Simulation summary

- h-boron nitride in P63/mmc, No. 194, interstitial zinc atom (Zn_i), in the growth limit that most favours this defect: r²SCAN+rVV10 with HSE06 band edges formation energy (charge +2, Fermi level at VBM) -0.29 eV, formation energy (charge +1, Fermi level at VBM) 1.89 eV, formation energy (charge 0, Fermi level at VBM) 4.63 eV, formation energy (charge -1, Fermi level at VBM) 9.90 eV, formation energy (charge -2, Fermi level at VBM) 15.83 eV
- tetragonal CuMgZnF6 in P42nm, No. 102, (100) surface, terminated by 3 F over CuMgZn: DFT-r2SCAN surface energy per unit area 0.64 J/m²
- monoclinic Hg2PBrCl in C2/m, No. 12, self-localized hole: r²SCAN+rVV10 trapping energy E_trap 0.10 eV, energy level above the valence band maximum 1.08 eV, strain energy of the distorted lattice 0.98 eV
- Pt0.75Sc2.25In in Pm-3m, No. 221, randomly mixed alloy: DFT-r2SCAN (remark: The cell didn't keep the structure that is given, since its atoms moved up to 2.8 Å from their sites and it was strained by 13%, so its values are those of a distorted form) average volume per atom 21.8 Å³/atom